Computed values

When interstitial H near the Si(001)/HfSiO4 interface (within amorphous HfSiO4, 7.6 Å from interface 2 (Si (001), lower face, against HfSiO4), bonding to 1 O for Q = +1 and to 1 Si for Q = -1) is calculated with HISS (remark: one site in one model; the same calculation in HSE06 missed its lab check), the E(+1/-1) − EV, with EV of Si is 0.62 eV. We ran TASK on interstitial O near the interface of SiO2 on Si(111) (0.5 Å into the Si from interface 2, bonded to 2 Si at charge 0, bonded to 2 Si at charge -2) (remark: one site in one model; one charge is only metastable; its depth differs with its charge; the same calculation in HSE06 missed its lab check) and found that its E(0/-2) − EV, with EV of Si is 2.47 eV. We ran hybrid DFT (HSE06) on a missing nitrogen atom with 2 added hydrogen atoms near the Si(001)/Si2N2O interface (depth in Si = 0.2 Å, relative to interface 1) (remark: one site in one model; one charge is only metastable; the passivant doesn't stay bonded at the defect; the defect moves or rebonds away from this site; this method missed its lab check) and found that its E(+3/+1) − EV, with EV of Si is -0.48 eV and its E(+2/+1) − EV, with EV of Si is -1.01 eV. When P on Si's site with added H near the interface of HfO2 on Si(001) (3.1 Å into the Si from interface 1, the upper (001) face of Si against HfO2) is calculated with HISS (remark: one site in one model; one charge is only metastable; its depth differs with its charge; the same calculation in HSE06 missed its lab check), the E(+2/+1) − EV, with EV of Si is 2.57 eV, the E(+2/0) − EV, with EV of Si is 1.45 eV and the E(0/-2) − EV, with EV of Si is 2.07 eV. We ran HISS on a regular Si-Si bond with an added F atom near the Si4O5N2/Si(001) interface (0.1 Å from interface 2 on the amorphous Si4O5N2 side) (remark: one site in one model; its depth differs with its charge; the same calculation in HSE06 missed its lab check) and found that its E(+1/0) − EV, with EV of Si is 0.54 eV.